DFT results

crystal  symmetry  case  theory  remark  WF [eV]  experiment
(110) orthorhombic chromium tetraboride surface  Immm, orthorhombic  9.7 Å thick layer  WC  doubtful  5.32  -
(010) orthorhombic W2GeSi3 surface  Amm2, orthorhombic  4.6 Å thick layer  PBEsol  -  4.63  -
AgCu2Sn  Pmmn  (100) surface, 8.8 Å film  PBEsol  -  4.62  -
(0001) hexagonal Au-In-Ga compound Au2InGa2 surface  P63/mmc, hexagonal  6.4 Å thick layer  r2SCAN  doubtful: the k-mesh, or the interpolation on it, may be too coarse  4.18  -
(010) orthorhombic iron diantimonide surface  Pnnm, orthorhombic  9.8 Å thick layer  PBE  -  4.67  -
NbMo  Cmmm  (100) surface, 12.8 Å film  PW91  -  3.78  -
Ba3Cd2As4  C2/m  (010) surface, 7.0 Å film  PBE  -  3.13  -
(010) monoclinic Mn-Pd-Zn compound MnPd4Zn surface  P21/m, monoclinic  4.1 Å thick layer  r2SCAN  not the ground state  4.66  -
(100) orthorhombic titanium monosilicide surface  Cmmm, orthorhombic  9.1 Å thick layer  PBE  -  3.85  -
rhombohedral GeIn2Te4  R-3m, rhombohedral  2D form, 2-layer slab  optB88-vdW  -  5.24  -
(001) C54-titanium disilicide surface  -  8.6 Å thick layer  LDA  -  3.94  TiSi2 (Fddd): work function 3.95 eV
zinc thiogallate  -  In_Zn in a sheet, 1 out of 4  PBE+D3  -  3.49  -
Hf6Ta2TeSSe14  -  V_Hf[0] (site 4 of 4) in a sheet, cell size N_atoms = 24  PBE  -  5.86  -
ZrTiSi2  Pmc21  (010) surface, 5.1 Å film  PBEsol  -  3.98  -
Zr3Al  -  (0001) film, about 10 Å thick  PBEsol  -  4.09  -
orthorhombic lanthanum titanium germanide (LaTiGe2)  Cmcm, orthorhombic  (001) surface, 4.1 Å thick layer  LDA  -  3.37  -
Ti3SnS8  P-3m1  sheet, 2 layers  PBE+rVV10L  -  6.13  -
CuAuSn  I4/mmm  (001) surface, 6.4 Å film  PBEsol  -  4.48  -
(10-10) NiAs-type chromium monotelluride surface  -  10.7 Å thick layer  PBE  -  4.47  -
trigonal MoSTe  P3m1, trigonal  2D form, 4-layer slab  LDA  doubtful  5.24  -
As  Cmce  sheet, 2 layers  PBE+D3(BJ)  doubtful  4.11  As (R-3m): work function 3.75 eV (polycrystal, not well substantiated, photoelectric)
PdAg2  Immm  (001) surface, 8.6 Å film  PBE  -  4.29  -
Al-Cu compound AlCu  -  film with its surfaces parallel to the (110) planes, ~8 Å thick  PBE  -  4.49  -
Ni2GeSi  -  film with its surfaces parallel to the (100) planes, approximately 9 Å thick, with Pd on the outermost Ge sites  LDA  -  5.10  -